formula	symmetry	case	method	remark	result	measured
PbSnO2	P4mm	sheet, 1 layer	r2SCAN	doubtful: it includes the strain energy of another functional's geometry	formation energy -1.3 eV per atom	-
Ca2ZrRuO6	I4/m	-	HSE06	-	calculated band gap 0.0 eV	-
Ge2As2Te5	P-3m1	neutral Ge-site vacancy, 36-atom cell, from the pure elements	rev-vdW-DF2	doubtful	formation energy 0.4 eV	-
Ni2PAs	C2/m	neutral Ni vacancy (next to 2 As, 2 Ni and 4 P), 32-atom cell	r2SCAN	-	density of states within about 0.4 eV of the Fermi level 0.446 states/eV per atom	-
MnFe3N	R-3m	-	PBEsol	-	largest spin moment on one atom 3.496 μB	-
Mg2ZnSiO5	Cmme	-	SevenNet-l3i5 (machine-learned potential)	-	formation energy -2.4 eV per atom	-
Sc3InN4	Cmmm	Al dopant on an In site, 1 in 4	PBEsol	-	substitution energy -2.5 eV	-
Y2AlSi2	C2/m	As dopant on a Si site, 1 in 14	PBE	-	density of states within about 0.4 eV of the Fermi level 0.402 states/eV per atom	-
Y3ScIn4Al4N12	P3m1	neutral Y-on-In antisite (site 1 of 2), 24-atom cell, from the pure elements	PBE	doubtful: it includes the strain energy of another functional's geometry	formation energy -3.9 eV	-
(010) CoNiSi2 surface	Pmn21	5.1 Å film	r2SCAN	-	work function 5.0 eV	-
(100) PtPdSi2 surface	Pmn21	7.1 Å film	vdW-DF-cx	doubtful: it includes the strain energy of another functional's geometry	surface energy 1.9 J/m²	-
AlSb	F-43m	(110) surface, 8.7 Å film	r2SCAN	-	ionization energy 5.1 eV	ionisation energy 5.15 eV (single crystal, (110) face, photoelectric threshold)
SnF4	I4/mmm	sheet, 1 layer	HSE06@PBE	-	calculated band gap 6.5 eV	-
InGa2BP4	Pmm2	Zn dopant on a Ga site (site 2 of 2), 25% Zn	r2SCAN	-	lattice constant a 3.671 Å; lattice constant b 3.697 Å; lattice constant c 11.16 Å; mean distance from the doped site to its 4 nearest neighbours 2.313 Å; change in volume per atom -0.893 %	-
MnC2O6	P21/c	nanosheet, 2 layers	r2SCAN+rVV10	-	magnetic moment 0.3 μB per atom	-
(11-20) In2PAs surface	R3m	4.3 Å film	PBE	-	ionization energy 5.3 eV	-